Compound & Space group & Case & Method & Result \\
\hline
tetragonal RuPt$_{3}$Al$_{4}$ & #123 & - & DFT (LDA) & mean density of states in a window of roughly ±0.2 eV centred on E$_{F}$ 0.284 states/eV per atom \\
tetragonal NbW$_{2}$Al$_{5}$ & #123 & - & DFT-PBEsol & mean density of states in a window of roughly ±0.2 eV centred on E$_{F}$ 0.717 states/eV per atom \\
CuPt-ordered Ga2PAs & R3m & at 2 GPa & DFT-r2SCAN & dilatation ΔV/V -2.332 % \\
tetragonal La$_{6}$FeCoSn$_{2}$ & #107 & - & mBEEF & calculated energy gap 0.00 eV \\
monoclinic Zr$_{4}$RhPdP$_{2}$ & #6 & - & optB88-vdW & mean density of states in a window of roughly ±0.2 eV centred on E$_{F}$ 0.692 states/eV per atom \\
trigonal NiPtO$_{4}$ & #164 & ε = -3% along [0001], all other strain components zero & DFT-HSE06 & calculated direct gap E$_{g}$,dir 1.576 eV; directional harmonic mean hole mass ⟨1/m$_{h}$*⟩⁻¹ 1.995 m_0 \\
trigonal CoPdAu$_{2}$In & #156 & - & DFT-HSE06 & total magnetic moment per atom 0.00 μB/atom \\
BaSrCa2Sb2O & I4mm & - & AK13 & calculated direct gap E$_{g}$,dir 1.665 eV \\
ZrSnSe$_{4}$ & - & ultrathin sheet, -0.5% in-plane biaxial strain & DFT-r2SCAN & mean density of states in a window of roughly ±0.2 eV centred on E$_{F}$ 0.133 states/eV per atom; elastic strain energy 0.580 meV/atom; mean in-plane 2D stress (positive = tensile) -0.388 N/m \\
orthorhombic MoAg$_{2}$ & #71 & - & DFT-PBEsol & formation enthalpy 0.60 eV atom⁻¹ \\
trigonal V$_{2}$CrRuN$_{4}$ & #156 & - & RPA@r2SCAN & formation enthalpy -0.51 eV atom⁻¹ \\
LiNbO3-type lithium metatantalate & - & - & DFT-HSE06 & electron effective mass 0.95 m_0 \\